| compound | case | theory | remark | stable charge across the gap of Si0.5Ge0.5 [e] |
|---|---|---|---|---|
| normal Si-Si bond near the interface between SiO2 and Si0.5Ge0.5(001) strained to the Si lattice constant | 1.6 Å into the Si0.5Ge0.5 from interface 1, at a site bonded to 1 Ge + 1 O + 2 Si | HSE06 hybrid DFT | one site in one model; shallow levels aren't counted | 0.00 |